First-principles data

cubic boron nitride (space group F-43m, #216), B PKA, primary knock-on atom with 4 bonds to N, initial velocity along [0.27 -0.77 1], 48° from head-on with a bonded neighbor, aimed 0.6 Å wide of the B atom 2.5 Å ahead, 184-atom system at 0 K by r²SCAN molecular dynamics (remark: not checked against measurements; from the kinematics of one head-on collision with a free atom) => minimum incident H ion energy to transfer the threshold displacement energy (any surviving defect) 359 eV, minimum incident He ion energy to transfer the threshold displacement energy (any surviving defect) 142 eV, minimum incident B ion energy to transfer the threshold displacement energy (any surviving defect) 112 eV, minimum incident F ion energy to transfer the threshold displacement energy (any surviving defect) 121 eV, minimum incident Ar ion energy to transfer the threshold displacement energy (any surviving defect) 167 eV, minimum incident As ion energy to transfer the threshold displacement energy (any surviving defect) 254 eV